DFT results

When Ca5PbCl12 in C2/m is calculated with r²SCAN+rVV10, the 6s orbital population per Pb atom (occupied states) is 2.0, the normalized first moment of the occupied Pb 6s projected density of states about the VBM is -5.70 eV, the 6p orbital population per Pb atom (occupied states) is 1.3, the 3p orbital population per Cl atom (occupied states) is 5.7 and the normalized first moment of the occupied Cl 3p projected density of states about the VBM is -1.77 eV.